According to r2SCAN, RhPd8 [I4/mmm, tetragonal] ((001)-plane biaxial strain: +2.25%) has an a-axis length of 8.464 angstrom, a lattice parameter c of 3.769 angstrom, a density ρ of 11.74 g/cm³, a mean distance to the closest neighbouring atom of 2.734 angstrom, a distance from palladium to the closest atom in its first coordination shell of 2.730 angstrom and a largest Pd–ligand distance in the first coordination shell of 2.847 angstrom.
According to LAK, AuSn2Te3 [Immm, orthorhombic] (remark: doubtful: it includes the strain energy of another functional's geometry) has a formation enthalpy of -0.03 eV/atom.
At the SevenNet-0+D3(BJ) (machine-learned potential) level, MgZn2S3 [C222_1, orthorhombic] shows a mean atomic volume of 20.4 Å³ per atom.
At the PBEsol level, Mg6TiO8 [Fm-3m, cubic] (uniaxial strain ∥ [001]: +1%) shows a theoretical lowest direct band-gap energy E_dir of 3.710 eV.
According to PET-MAD-S 1.6 (machine-learned potential), TaTiSi2 [R-3m] has a formation enthalpy of -0.31 eV/atom.
At the LDA level, Sc5Ag4Al [P4/mmm, tetragonal] shows a mean atomic volume of 18.6 Å³ per atom.
According to rev-vdW-DF2, Hf3Pd2In3 [P-62m] (remark: doubtful: it includes the strain energy of another functional's geometry) has a formation enthalpy of -0.45 eV/atom.
According to BEEF-vdW, BiVCl6 [R-3, rhombohedral] (uniaxial strain ∥ [0001]: -2%) has a magnetic moment of 0.25 Bohr magnetons per atom.
According to PBEsol, Cd5ZnSe5Te [Pmm2, orthorhombic] has a formation enthalpy of -0.53 eV/atom.
According to TM, CrHfF6 [R-3, rhombohedral] has a DOS within ~0.2 eV of EF of 0.542 states/eV per atom, a spin polarization P close to the Fermi level of 100 % and a highest spin moment of any atom of 3.702 Bohr magnetons.
At the r2SCAN level, TiVO4 [Pmc2_1, orthorhombic] shows a VRH shear modulus G of 59.89 GPa, a Hill Young's modulus EH of 147.3 GPa, a highest spin moment of any atom of 0.842 Bohr magnetons, a Poisson's ratio (Voigt–Reuss–Hill average) of 0.230, a vL (polycrystal) of 6.445 km/s and a polycrystalline shear wave velocity of 3.819 km/s.
According to DD-r2SCANH, MgLi2GeS4 [I-42m, tetragonal] has a theoretical lowest direct band-gap energy E_dir of 4.591 eV.
According to r2SCAN+D3(BJ)-ATM, C8H10FNO [P-1, triclinic] has a formation enthalpy of -0.36 eV/atom.
At the PBEsol level, Cu2CoSnS4 [Fmm2, orthorhombic] (uniaxial strain ∥ [010]: -2%) shows a magnetic moment of 0.00 Bohr magnetons per atom.
At the r2SCAN level, MgCdZn2Te4 [P3m1, trigonal] shows an electron effective mass of 0.13 m₀.
At the rev-vdW-DF2 level, NbFe2Ni5 [I4/mmm, tetragonal] shows a magnetic moment of 0.77 Bohr magnetons per atom.